Calculated properties

Within PBEsol on HSE06 geometries, the Ga_Sn-Hᵢ associate in cassiterite (stannic oxide) (charge +1, spin 1/2, about C1 symmetry, nucleus: Sn with 6 O at 2.02 to 2.18 Å, 2.18 Å from the atom with the most spin) (remark: the isotropic part lacks core polarization) is found to have an isotropic ¹¹⁹Sn hyperfine coupling a of 142 MHz and an axial ¹¹⁹Sn hyperfine coupling b (A∥ = a + 2b) of 3.65 MHz.